First-principles data

the reaction CH2C(O)CHCCHC* → CCHCCHCO* + CH2* on Rh(111) was studied in harmonic transition-state theory on r²SCAN+rVV10//rev-vdW-DF2 (remark: the same calculation in rev-vdW-DF2 missed its lab check on barriers; the slab's lower magnetic state isn't used), where its log10(k1/s⁻¹), forward step, T = 200 °C equals 1.1, its log10(k1/s⁻¹), forward step, T = 300 °C equals 3.3, its log10(k1/s⁻¹), forward step, T = 400 °C equals 4.9 and its base-10 logarithm of the per-site reverse rate constant in s⁻¹ at 300 °C and unit coverages equals 3.0.